Calculations on a (11-20) slab of ordered Sc0.5Al0.5N (R3m) (6.6 Å thick film) with r2SCAN meta-GGA yield a mean distance to the nearest neighbour of 1.894 Å, a distance between the film's outermost nuclei of 5.137 Å and a shortest distance between two atoms of 1.812 Å. Calculations on a (110) slab of GaMgNi2 (Fm-3m) (8.3 Å thick film) with r2SCAN meta-GGA yield a mean distance to the nearest neighbour of 2.483 Å, a distance between the film's outermost nuclei of 6.857 Å and a shortest distance between two atoms of 2.439 Å. Calculations on a (110) slab of ordered Sc0.5In0.5N (P4/mmm) (4.5 Å thick film) with DFT-LDA yield a mean distance to the nearest neighbour of 2.167 Å, a distance between the film's outermost nuclei of 2.352 Å and a shortest distance between two atoms of 2.074 Å. With DFT (PBEsol), we obtain for a slab cut parallel to the (110) plane of CdLa (ca. 11 Å thick, outermost cadmium exchanged for magnesium) a mean distance to the nearest neighbour of 3.284 Å, a height between the outermost atoms of 8.524 Å and a distance from a replaced site to the nearest atom of the rest of the film of 3.367 Å. Calculations on a (11-20) slab of As3Mg2Sn2 (R3m) (4.1 Å thick film) with DFT (PBE) yield a mean distance to the nearest neighbour of 2.724 Å, a distance between the film's outermost nuclei of 3.410 Å and a shortest distance between two atoms of 2.616 Å. Calculations on a (0001) slab of Mn3Sn (P63/mmc) (6.4 Å thick film) with DFT (PBEsol) yield a mean distance to the nearest neighbour of 2.532 Å, a distance between the film's outermost nuclei of 4.735 Å and a shortest distance between two atoms of 2.476 Å. Calculations on an isolated sheet of AgCdSb3 (I4mm) (3-layer) with rVV10 yield a mean distance to the nearest neighbour of 2.938 Å, a height between the outermost atoms of 22.68 Å and a mean spacing of the layers of 8.520 Å. Calculations on a sheet of TaRhTe2S2 with DFT (PBE) yield a mean distance to the nearest neighbour of 2.506 Å, a height between the outermost atoms of 3.346 Å, a lattice constant a of 3.587 Å, a lattice constant b of 12.37 Å, a mean distance from Te to its 3 nearest neighbours of 2.779 Å and a mean distance from S to its 3 nearest neighbours of 2.426 Å. With DFT (PBE), we obtain for a slab cut parallel to the (100) plane of AlIn2N3 (roughly 10 angstroms thick, using the ordered phase's crystallographic axes, outermost indium atoms replaced by scandium) a mean distance to the nearest neighbour of 1.975 Å, a height between the outermost atoms of 8.258 Å and a distance from a replaced site to the nearest atom of the rest of the film of 2.017 Å. Calculations on the (11-20) surface of Zn2SSe (P3m1) (3.9 Å film) with DFT (PBE) yield a mean distance to the nearest neighbour of 2.304 Å, a distance between the film's outermost nuclei of 2.497 Å and a shortest distance between two atoms of 2.268 Å. With DFT (PBE), we obtain for a (110) slab of PtSi2Zr (Pmn21) (10.0 Å thick film) a mean distance to the nearest neighbour of 2.512 Å, a distance between the film's outermost nuclei of 9.009 Å and a shortest distance between two atoms of 2.391 Å. Calculations on a (11-20) slab of ordered MgS0.8Te0.2 (R-3m) (5.7 Å thick film) with DFT (PBEsol) yield a mean distance to the nearest neighbour of 2.561 Å, a distance between the film's outermost nuclei of 4.408 Å and a shortest distance between two atoms of 2.485 Å. Calculations on a (110) slab of Hf2NiRu (P4/mmm) (6.7 Å thick film) with DFT (PBEsol) yield a mean distance to the nearest neighbour of 2.666 Å, a distance between the film's outermost nuclei of 4.549 Å and a shortest distance between two atoms of 2.563 Å. With DFT (PBE), we obtain for the (0001) surface of Ni2Ga3 (P-3m1) (14.8 Å film) a mean distance to the nearest neighbour of 2.454 Å, a distance between the film's outermost nuclei of 13.35 Å and a shortest distance between two atoms of 2.409 Å. With DFT (PBEsol), we obtain for a (111) slab of face-centered cubic Ru (10.9 Å thick film) a mean distance to the nearest neighbour of 2.600 Å, a distance between the film's outermost nuclei of 8.556 Å and a shortest distance between two atoms of 2.585 Å. With DFT (PBEsol), we obtain for a (110) slab of N2OTi2Zr (I4mm) (4.4 Å thick film) a mean distance to the nearest neighbour of 2.097 Å, a distance between the film's outermost nuclei of 2.412 Å and a shortest distance between two atoms of 2.028 Å.